Ta in place of one Ti atom 4.7 Å below the Si-terminated C54-TiSi2(111) surface (axes a < b < c) was studied in r2SCAN+rVV10 on rescaled rev-vdW-DF2 geometries (remark: the same calculation in rev-vdW-DF2 missed its lab check on pure metals; the clean surface is partly reconstructed), where its substitutional energy of Ta at the Ti site (μ_Ta and μ_Ti from the pure solids) equals 0.26 eV. one W atom filling a single Al vacancy in the top atomic layer of the Al-terminated (110) facet of Al3Ti was studied in BEEF-vdW on rescaled rev-vdW-DF2 geometries (remark: the same calculation in rev-vdW-DF2 missed its lab check on pure metals), where its substitutional energy of W at the Al site (μ_W and μ_Al from the pure solids) equals 2.45 eV and its segregation energy E_seg with respect to the same type of site at a depth of 5.4 Å (negative if this site is favoured) equals 0.94 eV. the hexagonal MoSi2(10-11) surface (Si-terminated) containing one W-on-Mo point defect at a depth of 1.2 Å was studied in RPBE on rescaled rev-vdW-DF2 geometries (remark: the same calculation in rev-vdW-DF2 missed its lab check on pure metals), where its substitutional energy of W at the Mo site (μ_W and μ_Mo from the pure solids) equals 0.48 eV and its segregation energy E_seg with respect to the same type of site at a depth of 4.6 Å (negative if this site is favoured) equals -0.02 eV. Within r2SCAN+rVV10 on rescaled rev-vdW-DF2 geometries, P substituting for one Si atom in the top layer of the Ni/Si-terminated NiSi(010) surface (lattice parameters b < a < c) (remark: the same calculation in rev-vdW-DF2 missed its lab check on pure metals; run without spin, though it may be magnetic) is found to have a substitution energy of P for Si (P referenced to gas-phase PH3 minus 3/2 H2, Si to solid Si) of -0.66 eV and a segregation energy E_seg with respect to the same type of site at a depth of 5.0 Å (negative if this site is favoured) of -0.59 eV. Within r2SCAN+rVV10 on rescaled rev-vdW-DF2 geometries, Sn_Rh in the outermost atomic layer of Rh(100) (remark: the same calculation in rev-vdW-DF2 missed its lab check on pure metals) is found to have an energy change on replacing one rhodium atom with tin (source: solid α-tin, sink: solid rhodium) of -2.24 eV and a segregation energy E_seg with respect to the same type of site at a depth of 3.7 Å (negative if this site is favoured) of -1.65 eV. substitutional Si at the Mo site 1.5 Å below the surface of Si-terminated Mo3Si(110) (Si displaced from the lattice site after relaxation) was studied in RPBE on rescaled rev-vdW-DF2 geometries (remark: the same calculation in rev-vdW-DF2 missed its lab check on pure metals), where its substitutional energy of Si at the Mo site (μ_Si and μ_Mo from the pure solids) equals 0.44 eV and its segregation energy E_seg with respect to the same type of site at a depth of 4.1 Å (negative if this site is favoured) equals -0.57 eV. Ir substituting for W in amorphous W50Si20N30 (averaged over the different sites) was studied in RPBE on r2SCAN geometries (remark: not checked against measurements; a learned potential made the glass; the glass settled further at some sites), where its E_sub (vs. bulk Ir and bulk W) equals 0.50 eV. Within BEEF-vdW on rescaled rev-vdW-DF2 geometries, the CoAl(110) slab with one Sb atom substituted at the Al site 2.1 Å below its Al/Co-terminated surface (remark: the same calculation in rev-vdW-DF2 missed its lab check on pure metals) is found to have a substitution energy of Sb for Al (Sb referenced to gas-phase SbH3 minus 3/2 H2, Al to solid Al) of 0.43 eV and a segregation energy E_seg with respect to the same type of site at a depth of 4.1 Å (negative if this site is favoured) of -0.39 eV.